[r2SCAN+rVV10 shifted to the HSE06 gap] Hg2Tl3Cl7 (space group I4/mmm): computed absorption onset relative to the band gap = 0.84 eV, direct absorption edge (α = 10 μm⁻¹) = 3.56 eV, direct absorption coefficient at 589 nm = 0.00 per μm, maximum theoretical PV efficiency for a 0.5-micrometer-thick absorber (direct absorption only) = 7.7 %